First-principles data

crystal & space group & method & calculated band gap E$_{g}$ [eV] \\
\hline
Ga$_{4}$Be$_{3}$Si$_{3}$B$_{2}$N$_{12}$ & Pc & HSE06 hybrid DFT & 5.87 \\
Hf$_{2}$TeSe$_{3}$ & P-3m1 & HSE06 hybrid DFT & 0.53 \\